Calculations on Ga5InN6 (space group P3m1) (-1% biaxial strain in the (0001) plane) with r²SCAN yield a cell parameter a of 3.205 Å, a length of lattice vector c of 15.99 Å, a density ρ of 6.389 g/cc, a mean nearest-neighbour (NN) spacing of 1.953 Å, a shortest N nearest-neighbour distance of 1.919 Å and a maximum first-shell bond length around nitrogen of 2.173 Å.
With PBEsol, we obtain for SnPb5C4Ge2 (space group P3m1) (at 0.5 GPa) a cell parameter a of 3.642 Å, a length of lattice vector c of 22.16 Å, a density ρ of 8.797 g/cc, a mean nearest-neighbour (NN) spacing of 2.397 Å, a shortest Ge nearest-neighbour distance of 2.790 Å and a maximum first-shell bond length around germanium of 3.107 Å.
With PBEsol, we obtain for ordered K<sub>0.5</sub>Na<sub>0.5</sub>I (space group R-3m) (+1.5% isotropic strain within the (0001) plane) a cell parameter a of 4.784 Å, a length of lattice vector c of 23.04 Å, a density ρ of 3.446 g/cc, a mean nearest-neighbour (NN) spacing of 3.314 Å, a shortest Na nearest-neighbour distance of 3.261 Å and a maximum first-shell bond length around sodium of 3.261 Å.
Calculations on In<sub>2</sub>GaP<sub>3</sub> (space group Imm2) with PBEsol yield a cell parameter a of 4.040 Å, a unit-cell parameter b of 12.14 Å, a length of lattice vector c of 5.739 Å, a density ρ of 4.628 g/cc, a mean nearest-neighbour (NN) spacing of 2.419 Å and a shortest In nearest-neighbour distance of 2.526 Å.
Calculations on RhCuAl (space group P3m1) (pressure: 9 GPa) with r²SCAN yield a cell parameter a of 2.718 Å, a length of lattice vector c of 5.972 Å, a density ρ of 8.408 g/cc and a mean nearest-neighbour (NN) spacing of 2.490 Å.
Calculations on CoPtPd<sub>2</sub>Si<sub>4</sub> (space group Pm) with PBEsol yield a cell parameter a of 5.446 Å, a unit-cell parameter b of 3.419 Å, a length of lattice vector c of 5.932 Å, a density ρ of 8.707 g/cc, a mean nearest-neighbour (NN) spacing of 2.353 Å and a cell angle beta (conventional cell) of 90.43 deg.
Calculations on NbW<sub>3</sub>S<sub>8</sub> (space group Pmm2) with PBE+D3(BJ) yield a cell parameter a of 3.189 Å, a unit-cell parameter b of 11.98 Å, a length of lattice vector c of 5.532 Å, a density ρ of 7.078 g/cc, a mean nearest-neighbour (NN) spacing of 2.413 Å and a shortest S nearest-neighbour distance of 2.404 Å.
Calculations on La2NP (space group R-3m) (+0.5% biaxial strain in the (0001) plane) with PBE yield a cell parameter a of 4.005 Å, a length of lattice vector c of 19.85 Å, a density ρ of 5.832 g/cc, a mean nearest-neighbour (NN) spacing of 2.791 Å, a shortest N nearest-neighbour distance of 2.735 Å and a maximum first-shell bond length around nitrogen of 2.735 Å.
With PBE, we obtain for PtNiSi (space group F-43m) (pressure: 15 GPa) a cell parameter a of 5.482 Å, a density ρ of 11.37 g/cc, a mean nearest-neighbour (NN) spacing of 2.374 Å, a shortest Si nearest-neighbour distance of 2.374 Å, a maximum first-shell bond length around silicon of 2.374 Å and a volume strain ε<sub>V</sub> of -7.037 %.
When CaPd2 (C15, Fd-3m) at ambient pressure is measured, a = 7.652 Å. With PBE, we obtain for C15 CaPd2 (space group Fd-3m) (at 1.5 GPa) a cell parameter a of 7.701 Å, a density ρ of 7.357 g/cc, a mean nearest-neighbour (NN) spacing of 2.879 Å, a shortest Ca nearest-neighbour distance of 3.193 Å, a maximum first-shell bond length around calcium of 3.335 Å and a volume strain ε<sub>V</sub> of -1.528 %.
Calculations on TiVFe<sub>2</sub> (space group P4/mmm) (+3.6% axial strain in the [001] direction) with PBEsol yield a cell parameter a of 2.832 Å, a length of lattice vector c of 5.998 Å, a density ρ of 7.268 g/cc, a mean nearest-neighbour (NN) spacing of 2.478 Å, a shortest Ti nearest-neighbour distance of 2.550 Å and a maximum first-shell bond length around titanium of 2.550 Å.
With PBEsol, we obtain for CdZnW<sub>2</sub>O<sub>8</sub> (space group P2) (-1% isotropic strain within the (001) plane) a cell parameter a of 4.789 Å, a unit-cell parameter b of 5.784 Å, a length of lattice vector c of 5.048 Å, a density ρ of 7.998 g/cc, a mean nearest-neighbour (NN) spacing of 1.894 Å and a shortest O nearest-neighbour distance of 1.798 Å.